{"compound": "rhombohedral lanthanum aluminium oxide", "system": "Ti-on-Al substitution, net spin 0 μB at charge +1 and 1 μB at charge 0", "method": "HISS", "remark": "such barriers missed their lab check, and real ones can be far lower", "Marcus activation energy for electron capture by the defect in charge state +1 [eV]": 0.12, "classical barrier to hole trapping by the defect in charge state 0, from configuration-coordinate curves [eV]": 2.32, "activation barrier for capture of a hole at charge 0, Marcus model [eV]": 2.14}